formula	case	functional	remark	Arrhenius activation energy of the reaction from the adsorbed state at 250 °C [eV]	log10 of the surface reaction rate constant relative to the adsorbed state, k in s⁻¹, T = 250 °C	log10 of the reverse rate constant in s⁻¹ at 250 °C	log10 of the reactive sticking probability at 250 °C
amorphous SiO2 surface bearing 4.1 OH groups per nm²	reaction O-H* + WCl5 → O-WCl4* + HCl, 1.45 nm² surface unit cell, gas-phase pressure of 10 Pa	transition-state theory on optB88-vdW//r²SCAN+rVV10	r2SCAN+rVV10 missed its lab check on sticking probabilities; a lower path may exist; one patch of a glass that a learned potential made; the saddle may be that of another motion; the slab has a lower form	0.57	8.2	11.9	-0.1